Within DFT (r2SCAN), Heusler Ni2MnSn [Fm-3m] is found to have a density of 8.86 g/cm³, an energy above competing phases of 10 meV/atom, a cohesive energy of 4.19 eV/atom and a states at Fermi level of 0.50 per eV per atom. PdCu₃Sb [#129] was studied in DFT (r2SCAN), where its density equals 9.40 g/cm³, its energy above competing phases equals 75 meV/atom, its cohesive energy equals 3.75 eV/atom and its states at Fermi level equals 0.38 per eV per atom. Ca₂LuTaO₆ [#7] was studied in DFT (r2SCAN), where its density equals 6.83 g/cm³, its energy above competing phases equals 37 meV/atom and its cohesive energy equals 6.77 eV/atom. Fe4CoZn4 [I4/mmm] was studied in DFT (r2SCAN), where its density equals 8.08 g/cm³, its cohesive energy equals 3.25 eV/atom and its states at Fermi level equals 0.371 per eV per atom. RbCuSe [#62] was studied in r2SCAN+rVV10, where its density equals 4.40 g/cm³, its energy above competing phases equals 42 meV/atom and its cohesive energy equals 3.31 eV/atom. ReFeIr₂ [#123] was studied in DFT (r2SCAN), where its density equals 18.72 g/cm³, its energy above competing phases equals 80 meV/atom, its cohesive energy equals 6.74 eV/atom and its states at Fermi level equals 0.63 per eV per atom. Sr₂CaF₆ [#71] was studied in r2SCAN+rVV10, where its density equals 4.04 g/cm³, its energy above competing phases equals 11 meV/atom and its cohesive energy equals 5.54 eV/atom. PtTi₃₅N₃₆ [#123] was studied in DFT (r2SCAN), where its density equals 5.74 g/cm³, its energy above competing phases equals 62 meV/atom, its cohesive energy equals 6.59 eV/atom and its states at Fermi level equals 0.40 per eV per atom. Sc₁₁Hg₄B₂₀ [#187] was studied in DFT (r2SCAN), where its density equals 6.06 g/cm³, its energy above competing phases equals 17 meV/atom, its cohesive energy equals 5.65 eV/atom and its states at Fermi level equals 0.34 per eV per atom. Within r2SCAN+rVV10, YBi22MoAs8Te24 [Cm] is found to have a density of 7.55 g/cm³, an energy above competing phases of 108 meV/atom and a cohesive energy of 2.87 eV/atom. Within r2SCAN+rVV10, PdSiSe [#29] is found to have a density of 6.69 g/cm³, an energy above competing phases of 119 meV/atom and a cohesive energy of 4.47 eV/atom. Fe₂₂GaB₆ [#216] was studied in DFT (r2SCAN), where its density equals 7.45 g/cm³, its energy above competing phases equals 44 meV/atom, its cohesive energy equals 5.04 eV/atom and its states at Fermi level equals 0.49 per eV per atom.